Calculated properties

Calculations on monoclinic Ni₃Sb₂Te₂ [C2/m] with DFT (r2SCAN) yield a worst-axis ρ0λ of 25.6 ×10⁻¹⁶ Ω m².
With r²SCAN+rVV10, we obtain for orthorhombic yttrium bismuth palladium selenide YBiPdSe₃ [Cmcm] a nearest-neighbour Pd–Se distance of 2.56 Å, a nearest-neighbour Bi–Pd distance of 2.78 Å and a nearest-neighbour Y–Se distance of 2.87 Å.
Calculations on monoclinic cerium promethium erbium nitride CePm₂ErN₄ [P2/m] with DFT (r2SCAN) yield a volume of 16 A^3/atom.
With DFT (r2SCAN), we obtain for trigonal TiRbIO₆ [P312] an electron effective mass for density of states calculations of 1.3 m_e, a conduction-band effective DOS at room temperature of 3.8e+19 cm^-3, an energy separation to the next conduction band of 1.51 eV, a valence-band hole effective mass of 8.9 m_e, a hole DOS mass mdh of 20 m_e and a VB effective density of states at room temperature of 2.2e+21 cm^-3.